Computed values

According to r2SCAN meta-GGA, a (100)-oriented SrCu2O3 surface (space group Cmmm) (3.9 Å thick film) (remark: doubtful: the gap is so narrow that the bands may be crossed or inverted) has a calculated direct band gap of 0.235 eV.
According to DFT-LDA, a (10-10)-oriented Cd3Zn3TeS2Se3 surface (space group P31m) (6.3 Å thick film) has an electron affinity of 3.8 eV.
According to r2SCAN meta-GGA, a (100)-oriented Ti3Pt2NiGe3 surface (space group I-4m2) (6.2 Å thick film) (remark: doubtful: it includes the strain energy of another functional's geometry) has an E_surf of 2.2 J/m2.
At the r2SCAN meta-GGA level, a (100)-oriented slab of NiPt (thickness ≈ 9 Å, indexed as {111} in the underlying cubic cell, Cu substituted for the outermost Pt) shows a work function of 4.8 eV.
At the r2SCAN meta-GGA level, a neutral missing zirconium atom in HfZr2TiN4 (space group P4/mmm) (32-atom host supercell) shows a mean outward displacement of first-shell atoms from the defect site of 0.034 Å and a maximum host-atom displacement Δr_max of 0.112 Å.
As measured, GaP (F-43m) has a formation enthalpy of -24 kcal/mol (298 K). According to DFT (PBEsol), 3C-gallium phosphide has an enthalpy of formation of -0.4 eV/atom.
At the DFT-LDA level, NaIn (space group Pm-3m) (remark: doubtful) shows a mixing energy relative to Na and In in the Im-3m structure of -90.20 meV per atom.
At the MACE-MPA-0 (machine-learned potential) level, La8O4Se7S (space group P1) shows a Voigt–Reuss–Hill shear modulus of 28.63 GPa, an isotropic Young's modulus in the Voigt–Reuss–Hill (VRH) scheme of 74.96 GPa, a maximum phonon frequency at Γ (simulation cell) of 369.8 cm^-1, an enthalpy of mixing ΔH_mix from the P21/c end members La2OSe2 and La2OS2 of 0.988 meV per atom, a ν_VRH of 0.309 and a longitudinal wave velocity of the polycrystalline aggregate of 4.160 km s⁻¹.